Computed values

Crystal & Symmetry & Case & Theory & Result \\
\hline
MgZnTe₂ & No. 156 & - & PBE+D3 & mean atomic volume 30.8 Å³/atom \\
MgO & No. 136 & - & GGA-PBEsol & c33 208.2 GPa; c44 44.57 GPa \\
AuBiV₂O₆ & No. 25 & - & SCAN & DOS within ~0.2 eV of E_F 0.326 states/eV per atom; spin polarization around the Fermi energy 61.45 %; maximum local spin moment 0.802 μ_B \\
RbLaAsCl & No. 160 & +0.5% isotropic strain within the (0001) plane & HSE06@PBE & computed minimum direct band gap 2.648 eV \\